First-principles data

Within HSE06, the chalcopyrite ZnSnN2 (0 0 1) surface (top layer Sn (out of ZnSn), then 2 N, from the bulk band edges) is found to have an IP of 5.68 eV.

the HgCd2SeS2 (1 0 0) surface (space group Cmc21) (top layer CdS, then CdS, from the bulk band edges) was studied in r2SCAN+rVV10, where its IP equals 6.08 eV.

The (01-12) surface of BaGeF6 (space group R-3m) (ending in F over 2 F, from the bulk band edges) was studied in HSE06, where its IP equals 10.57 eV.

the AgCuAl2S4 (1 0 2) surface (space group I-42m) (top layer S, then AgCuAl2S2, from the bulk band edges) was studied in r2SCAN, where its IP equals 5.62 eV.

The (11-20) surface of LiSr3SbO6 (space group R-3c) (ending in 2 Sr over 2 O, from the bulk band edges) was studied in HSE06, where its IP equals 4.60 eV.

Within r2SCAN+U, the Ca3Fe4V6O24 (0 0 1) surface (space group P-1) (top layer FeO2, then V, from the bulk band edges) is found to have an IP of 7.62 eV.

Within r2SCAN, the (001) surface of Bi6MgNb3O18 (space group P1) (ending in O over O and Nb2O, from the bulk band edges) is found to have an IP of 6.75 eV.

the ordered In0.75Al0.25Sb (1 1 0) surface (space group I-42m) (top layer InAlSb2, then Sb, from the bulk band edges) was studied in r2SCAN+rVV10, where its IP equals 4.84 eV.